compound, symmetry, case, theory, a-axis phonon thermal conductivity κ_ph [W/m·K], "κ_L,b [W/m·K]", κ_L along c [W/m·K]
HgCu₂GeSe₂S₂, "Fmm2, No. 42", T = 300 K, r²SCAN, 1.5, 1.5, 1.2
V₂TiSe₄, "C2/m, No. 12", T = 600 K, r²SCAN, 2.5, 3.3, 2.2
TaCa₄N₄, "P-1, No. 2", T = 600 K, r²SCAN, 2.7, 2.6, 2.4
double perovskite CrFeLa₂O₆, "P2₁/c, No. 14", T = 600 K, r²SCAN+U, 2.8, 2.4, 2.5